First-principles data

Within HSE06, the point defect Cu(Co) in PtCoY2C in P4/mmm (on 1 of 6 sublattice sites) is found to have a density of states within about 0.4 eV of the Fermi level of 0.369 states/eV per atom. Within r²SCAN, Sn4Zn(001) surface in Ccce (9.8 Å thick film) is found to have a surface energy of 0.4 J/m2. Within PBEsol, PbMgP2 in I-42d is found to have an elastic Debye temperature of 244.0 K. Within optB86b-vdW, the (11-20) surface of CsNaPH in P3m1 (5.1 Å film) is found to have an ionization energy of 2.2 eV. Within PET-MAD-S 1.6 (machine-learned potential), the point defect Si(Ge) in ZnCu2GeTe4 in I-42m (on 1 of 4 sublattice sites) is found to have a substitution energy of 0.0 eV. ZnHg2MgS4(11-20) surface in R3m (10.1 Å thick film) was studied in HSE06, where its mean distance to the nearest neighbour equals 2.397 Å, its distance between the film's outermost nuclei equals 8.674 Å and its shortest distance between two atoms equals 2.278 Å. Within PET-OMAD-S (machine-learned potential), RhIr4 in I4/m is found to have a volume of 14 Å³/atom. The neutral point defect V(P) (site 2 of 4) in Zr3HfP4 in P3m1 (32-atom supercell, elemental reference states) was studied in r2SCAN+D3(BJ), where its formation energy equals 4.2 eV.